Simulation summary

Task: estimate the PBEsol result for ordered Ga₀.₃₇₅Al₀.₆₂₅N (Cm, #8) ((001) biaxial strain, ε = -1.5%).
Answer: conduction-band effective mass 0.27 m_e

Q: What does PBEsol give for CdZnSnO₄ (Pmma, #51) ([001] axis strained by +3%, remaining dimensions unchanged) (remark: doubtful: the gap is so narrow that the bands may be inverted)?
A: The conduction-band effective mass is 0.13 m_e.

Q: What does PBE give for KNaTiO₃ (C2/c, #15) (uniaxial strain ε = -3% along [010])?
A: The conduction-band effective mass is 3.12 m_e.

Task: estimate the LAK result for perovskite MgGeO3 (Pnma) (+1% biaxial strain in the (001) plane).
Answer: conduction-band effective mass 0.39 m_e

Task: estimate the PBE result for Na₅AuO₂S (P4/mmm, #123) ((001) biaxial strain, ε = -2.4%).
Answer: conduction-band effective mass 0.47 m_e

Task: estimate the PBEsol result for Pb₂TiSnO₆ (P4mm, #99) (remark: doubtful).
Answer: conduction-band effective mass 0.76 m_e

Q: What does PBE give for tungstic oxide (Pm-3m, #221) (uniaxial strain ε = -2% along [110]) (remark: doubtful)?
A: The conduction-band effective mass is 0.24 m_e.
As measured, unstrained WO3 (P21/c) has an electron mass of 0.9 m_e (298 K, approximate value).

Q: What does GFN1-xTB (tight binding) give for ordered W₀.₂₅Mo₀.₇₅S₂ (Imm2, #44) (ε_biax = +2.4% in the (010) plane, all other strains zero) (remark: doubtful: it relaxed to a cell whose proportions differ from the given one's by over 8%)?
A: The conduction-band effective mass is 0.78 m_e.

Q: What does r2SCAN give for ordered W₀.₇₅Mo₀.₂₅O₃ (I4mm, #107) (remark: doubtful)?
A: The conduction-band effective mass is 0.27 m_e.

Q: What does PBEsol give for GeZr₃O₈ (P-4m2, #115)?
A: The conduction-band effective mass is 0.35 m_e.

Task: estimate the PBE result for K₂TaSbO₆ (P4/mmm, #123) (pressurized to 10 GPa).
Answer: conduction-band effective mass 0.26 m_e

Q: What does PBE give for NaLiNb₂O₆ (R3, #146)?
A: The conduction-band effective mass is 1.58 m_e.